Calculations on the reaction Ir(Me-amd)(CO)2* → Ir(CO)2* + Me-amd* on Ir(111) precovered with 15.5 Zn per nm² (1.61 nm² cell, Me-amd: N,N'-dimethylacetamidinate) with harmonic transition-state theory on rev-vdW-DF2 (remark: this method missed its lab check on clean surfaces' barriers; DFT didn't follow the whole path; may be too fast, as any rise to the separated fragments isn't counted) yield a log₁₀ of the forward rate constant k_f (s⁻¹) at 200 °C of 8.6, a log₁₀ of the forward rate constant k_f (s⁻¹) at 300 °C of 9.3, a log₁₀ of the forward rate constant k_f (s⁻¹) at 400 °C of 9.8 and a reactive sticking coefficient at 300 °C (log10) of -0.1. With r²SCAN, we obtain for an isolated 1.88 nm thick (112) slab of Al3Hf [I4/mmm, No. 139] (TiAl3-type structure, 8 atomic layers, 300 K, conduction along [1-10]) (remark: not checked against measurements) a ballistic conductance per unit width of 7.33 G₀/nm, a ballistic conductance per unit area of 0.302 ×10¹⁵ S/m², a ballistic conductance per unit area normalised by its bulk value of 0.650 and a σ/σ_bulk in the constant relaxation time approximation with τ = τ_bulk of 0.395. Calculations on a substitutional beryllium impurity (BeRu) in Ru [P63/mmc, No. 194] with r²SCAN yield a net Bader charge of beryllium of 1.43 e, a μ(Be) of 0 μB, a defect relaxation volume of -3.0 Å3 and a minimum Be-Ru distance of 2.62 Å. Calculations on an ordered monolayer of the amine C18H39N (R-NH2 → RNH2*, R = octadecyl) on bare MgO(100) surface (areal density 3.79 nm⁻², 1-molecule supercell) with optB88-vdW on rev-vdW-DF2 geometries (remark: this kind of calculation missed its lab check; such changes were mostly too negative) yield a WF shift vs. uncoated substrate (flat-band vacuum-level step) of -1.31 eV. Calculations on tmeda adsorbed on Al-terminated NiAl(100) (tmeda: tetramethylethylenediamine) with rev-vdW-DF2 yield a change in zero-point energy upon adsorption of 0.07 eV, a net Bader charge of the adsorbate of -0.39 e, a work function change upon adsorption at one adsorbate per 1.0 nm² of -1.75 eV and a highest harmonic vibrational frequency of the adsorbate of 3013 1/cm. With GGA-PBEsol, we obtain for atomic N_ads on the (111) face of Rh [Fm-3m, No. 225] (non-reconstructed (332) vicinal, 12.3 Å terraces separated by close-packed type-B steps with triangular microfacets, N occupying fcc step sites 8.0 Å apart along the step, each binding 2 Rh on the step edge and 1 in the terrace) a Δz above the unrelaxed step-edge atoms of 1.12 Å, a lateral offset from the unrelaxed step edge toward the lower terrace of -0.73 Å and a minimum N-Rh distance of 1.89 Å. Calculations on the etch step (*Si)SiF3 + *Ge-F → *Si-*Ge + SiF4(g), where the two that stay were already bonded before the step (SiF4 leaving, with a neighbour's F; once the site has reacted with 2 F2) on (2×1)-reconstructed Si0.5Ge0.5(100) surface with each dimer atom terminated by one fluorine atom (Si center with initial d(Si–F) = 1.56, 1.58, 1.60 Å and d(Si–Si) = 2.33 Å, breaking the 2.33 Å bond, cell area 1.22 nm²) with r2SCAN+rVV10 (remark: not checked against measurements; may include the relief of strain in an etched pit; one random arrangement of the alloy) yield a reaction energy to the pre-desorption adsorbed state of 0.09 eV. Calculations on a surface Ag atom (bonded to H and 9 Ag; level with the adsorbate-free surface's top heavy atom; one of 4 alike) beside the adsorbed product of the step H2 → H* + H* (H2 dissociates at a bond to H) on bare (111)-oriented silver surface (adsorbate coverage of 0.87 per nm²) with r2SCAN on r2SCAN+rVV10 geometries (remark: the product may have lower forms) yield a Bader effective charge of silver in the ground state of 0.06 e and a q_Bader(Ag) with the core hole (hole charge included) of 0.47 e. Calculations on a Si dangling bond (backed by two Si and one Ge, a model of the Pb1 centre) near the interface of SiO2 on Si0.75Ge0.25(001) pseudomorphic to Si (1.0 Å into the Si0.75Ge0.25 from interface 1, total charge 0, reaction: Si• + H2S → Si-SH + H) with LC-ωPBE (remark: one path at one site in one model; the bonds that change differ from those named; an end point may not be fully relaxed; not checked against measurements) yield a forward activation energy of 1.71 eV, a barrier height for the reverse reaction of 0.26 eV and a reaction energy (negative = exothermic) of 1.46 eV. With r²SCAN, we obtain for a Ga atom (bonded to 5 O; 3.02 Å from the defect) at an O vacancy (charge 0; the missing O was bonded to 3 Ga; nearest metals Ga at 1.5 Å, Ga at 1.5 Å, Ga at 2.4 Å, Ga at 3.0 Å and Ga at 3.0 Å) in amorphous In-Ga oxide (In:Ga = 1:2) (remark: such values missed their lab check; a learned potential made the glass) a nuclear quadrupole coupling constant C_Q of ⁷¹Ga of -6.9 MHz and an EFG tensor asymmetry of 0.10. Calculations on interstitial Mg in amorphous Y2O3 (+2 charge state, Fermi level at the middle of the gap, averaged over supercells using the most stable site in each) with r2SCAN+rVV10 on r2SCAN geometries (remark: not checked against measurements; a learned potential made the glass) yield an insertion energy relative to bulk Mg of -3.00 eV and an E_sol vs. isolated Mg atom of -4.82 eV. Calculations on the reaction Al(CH3CH(CH2)CH3)2Cl* → Al(CH3CH(CH2)CH3)2* + Cl* on Al/Cu-terminated θ-CuAl2(101) with RPBE//rev-vdW-DF2 yield a reaction barrier measured from the adsorbed reactant of 0.03 eV and a transition-state energy referenced to the vapor-phase reactant of -0.19 eV. With PBE0-D3(BJ)/SMD//B3LYP-D4 with 12 explicit outer waters, we obtain for the aqueous [WOF3(H2O)2]/[WF3(OH)2(H2O)]⁻ redox couple (remark: the method's mean absolute error on like measurements is 0.19 V; a species may have a lower form) an E° vs SHE of -0.80 V. With r²SCAN, we obtain for an O atom (bonded to 2 In and 1 Ga at 1.86 to 2.12 Å) in a-In-Ga-O (cation ratio In:Ga = 3:1) (defect-free, melt-quenched sample 7) (remark: such values missed their lab check; a learned potential made the glass) a ¹⁷O quadrupolar coupling constant C_Q of 6.45 MHz and an EFG tensor asymmetry of 0.39. With r2SCAN+rVV10//rev-vdW-DF2, we obtain for the reaction SiI3OCH(CH2N(CH3)2)(CH3)* → dmap* + SiI3* on Ni/Si-terminated NiSi(010) (axes b < a < c) (dmap: 1-dimethylamino-2-propoxide) (remark: the same calculation in rev-vdW-DF2 missed its lab check; the path may rise further; it probably has a faster way to split; only an estimate, as no saddle converged) a transition-state energy referenced to the vapor-phase reactant of -1.74 eV. With optB86b-vdW on r2SCAN geometries, we obtain for sodium incorporated on the molybdenum sublattice (NaMo) in Mo2C [Pbcn, No. 60] (chemical-potential range limited by precipitation of the pure elements or by vacancies forming spontaneously, without other compounds as competing phases) (remark: not checked against measurements) a solution energy of Na under Mo-rich conditions, relative to bulk Na of 2.63 eV and a solution energy of Na under C-rich conditions, relative to bulk Na of 2.35 eV. Calculations on a nitrogen–aluminum defect pair (NO–AlHf) in HfZrO4 [Pc, No. 7] (polar o-phase, (001) planes stacked Hf/Zr/Hf/Zr, q = +3, spin state S = 1/2, O site with a first shell of 2 Hf + 1 Zr at d_avg = 2.11 Å, local symmetry ~C1) with DD-PBE0 on HSE06 geometries yield a combined contribution of all aluminum atoms to the net spin magnetisation of 0.02 electrons, a combined contribution of all hafnium atoms to the net spin magnetisation of 0.00 electrons, a combined contribution of all nitrogen atoms to the net spin magnetisation of 0.57 electrons, a combined contribution of all oxygen atoms to the net spin magnetisation of 0.39 electrons and a combined contribution of all zirconium atoms to the net spin magnetisation of 0.02 electrons. With r²SCAN, we obtain for an O atom (bonded to 1 In, 1 Ga and 1 Zn; 3.81 Å from the defect) at an O vacancy (charge 0; the missing O was bonded to 3 In and 1 Zn; nearest metals In at 2.0 Å, Zn at 2.4 Å, In at 2.5 Å, In at 2.5 Å and In at 3.0 Å) in amorphous In-Ga-Zn oxide (In:Ga:Zn = 1:3:6) (remark: such values missed their lab check; a learned potential made the glass; it may ionize in a larger cell) a ¹⁷O quadrupolar coupling constant C_Q of 4.49 MHz and an EFG tensor asymmetry of 0.86. With TASK on r2SCAN geometries, we obtain for AlAs (F-43m) with Se replacing 1.56% of the As atoms (3.4×10²⁰ cm⁻³) (neutral dopants in a periodic supercell, undoped r2SCAN lattice parameters, without SOC) (remark: the same calculation in HSE06 missed its lab check) a calculated dopant-induced band-gap change ΔE_g between host-derived band edges of -0.026 eV. With HSE, we obtain for a nitrogen–chlorine defect pair (NO–ClO) in monoclinic ZrO2 [P21/c, No. 14] (charge -1, spin 1/2, on the O site with 4 Zr at a mean 2.21 Å and the O site with 3 Zr at a mean 2.09 Å, about C1 symmetry, nucleus: Zr with 6 O at 2.10 to 2.28 Å and 1 Cl at 2.42 Å, with the most spin) a ∫(ρ↑ − ρ↓) dV over the atom's Voronoi cell of 0.392 electrons, a N_s↑ − N_s↓ in the atom's PAW sphere of 0.032 electrons and a d-orbital spin population in the atom's PAW sphere of 0.290 electrons. With r2SCAN+rVV10, we obtain for layered hexagonal (held flat) BeO with Zn on 50% of the cation sites (stress-free, one quasi-random Be24Zn24O48 cell) an effective coordination number around Be of 3.0, a mean Be bond length of 1.597 Å, an effective coordination number around Zn of 3.7, a mean Zn bond length of 1.943 Å, an effective coordination number around O of 2.4 and a mean O bond length of 1.668 Å. With HSE06 (partly with r2SCAN force constants) + T-matrix and Boltzmann transport, we obtain for bismuth incorporated on the silicon sublattice (BiSi) in beta-Si3N4 (charge state -1, off-site Bi (interstitial–vacancy-like), free-carrier scattering neglected, defect concentration 1×10²⁰ cm⁻³, directionally averaged) (remark: the same calculation in r2SCAN missed its lab check on dopants that give free carriers; the defect's scattering is probably a little low; this method makes the pure crystal's conductivity far too high) a κ_L (300 K, defect IFC perturbation only) of 87.5 W/(m·K). With HSE, we obtain for tin incorporated on the gallium sublattice (SnGa) in GaAlSb2 [P-4m2, No. 115] (ordered alloy, chemical potentials referenced to the elemental phases) (remark: not checked against measurements) an E_form (E_F at midgap) of 0.79 eV, a stable charge state q at midgap E_F of 1 e and a defect formation energy of the +1 charge state for E_F at the valence band edge of 0.24 eV. Calculations on an O atom (bonded to 4 Ga; 3.18 Å from the defect) at an O vacancy (charge 0; the missing O was bonded to 3 Ga and 1 Zn; nearest metals Ga at 1.6 Å, Ga at 1.8 Å, Ga at 2.1 Å, Zn at 2.7 Å and Ga at 3.5 Å) in amorphous Ga-Zn oxide (Ga:Zn = 5:1) with LAK on r2SCAN geometries (remark: such values missed their lab check; a learned potential made the glass) yield a ¹⁷O quadrupolar coupling constant C_Q of 1.05 MHz. With RPBE//rev-vdW-DF2, we obtain for CH3O on Cp-precovered Mo(321) (2.4 Cp/nm²) (periodic surface cell of 1.67 square nanometres) (remark: the same calculation in rev-vdW-DF2 missed its lab check on clean surfaces; the layer has a lower arrangement that the search missed; the clean surface's cell may differ in width) a change in adsorption energy relative to the clean surface (positive = weaker binding) of 0.66 eV. Calculations on an ordered alloy with magnesium at a site fraction x = 1/8 on the indium sublattice of InP [F-43m, No. 216] (cell formula In7MgP8, SG F-43m, charge 0, shear plane (111), shear direction [11-2], other σ_ij = 0) with RPBE yield a true (Cauchy) shear stress when sheared by 21% of 2.92 GPa, a true (Cauchy) shear stress when sheared by 24.5% of 3.20 GPa, a true (Cauchy) shear stress when sheared by 28% of 3.44 GPa, a true (Cauchy) shear stress when sheared by 31.5% of 3.61 GPa, a true (Cauchy) shear stress when sheared by 35% of 3.71 GPa and a true (Cauchy) shear stress when sheared by 36.8% of 3.73 GPa. Calculations on a single Ir_Ti substitutional defect in the first atomic layer of C54-TiSi2(131) with mixed Si/Ti termination (axes chosen so that a < b < c) with r2SCAN+rVV10 on rescaled rev-vdW-DF2 geometries (remark: the same calculation in rev-vdW-DF2 missed its lab check on pure metals) yield an Ir_Ti defect formation energy with chemical potentials from solid Ir and solid Ti of -0.76 eV and a solute segregation energy (zero at the corresponding site 4.6 Å deep, negative where this site is more stable) of -1.23 eV. With r2SCAN+rVV10, we obtain for the reaction GeH3SiH3(g) + H* → GeH3* + SiH4(g) (exchange with a surface group; the molecule's Ge atom gives one of its own H atoms to the leaving group, and takes the surface's) at a surface Ge atom on Ge(110) surface covered with adsorbed hydrogen (1.36 nm² simulation cell) (remark: not checked against measurements) an adsorption energy before reaction (negative if bound) of -0.24 eV, an E(separated products) − E(separated reactants) of -0.36 eV, a reaction energy to the adsorbed product state, referenced to the separated reactants, before desorption of -0.50 eV and a desorption energy of the gaseous product of 0.14 eV. Calculations on a Zn atom (bonded to 4 O; 3.53 Å from the defect) at an O vacancy holding one H (charge -1; as H on metal; the missing O was bonded to 2 In and 2 Zn; nearest metals In at 1.6 Å, In at 2.0 Å, Zn at 2.1 Å, Zn at 3.2 Å and Zn at 3.5 Å) in amorphous In-Ga-Zn-O (In:Ga:Zn = 5:1:3) with r²SCAN (remark: such values missed their lab check; a learned potential made the glass; metals trap two of the electrons, and in HSE06 such forms are almost never as stable as charge +1) yield a ⁶⁷Zn quadrupolar coupling constant C_Q of 28.1 MHz and an EFG tensor asymmetry of 0.68. Calculations on the protolytic elimination of CH4 from SiF2(CH3)2 + HF to form SiF3CH3 in the gas phase with ωB97M-V//ωB97X-D3(BJ) yield a transmission coefficient κ (Eckart tunneling, highest TS, 100 °C) of 1.8, a transmission coefficient κ (Eckart tunneling, highest TS, 200 °C) of 1.4, a transmission coefficient κ (Eckart tunneling, highest TS, 300 °C) of 1.3 and a transmission coefficient κ (Eckart tunneling, highest TS, 400 °C) of 1.2. Calculations on an interstitial Ge defect in the near-interface region of a HfO2/SiO2/Si0.75Ge0.25(001) stack with the Si0.75Ge0.25 strained to match Si (7.0 Å into the Si0.75Ge0.25 from interface 4, the lower (001) face of Si0.75Ge0.25 against SiO2, bonded to 2 Ge + 4 Si at charge +2, bonded to 3 Si at charge -2) with HSE (remark: one site in one model; not converged with the cell's size; this method missed its lab check) yield a Hubbard U of the defect level, U_eff, with q = -1 as the middle charge state of 0.24 eV. With r²SCAN, we obtain for oxygen vacancy in amorphous In–Ga–Zn–O (In:Ga:Zn = 10:1:1) (mean across sites) (remark: a learned potential made the glass; not checked against measurements; the RPA puts such levels lower in energy; leaves out sites that trap nothing, so probably too deep for the whole film; some of its traps are shallow in r2SCAN, and may ionise in a larger cell) an E_CBM - E(+2/0) of -0.75 eV.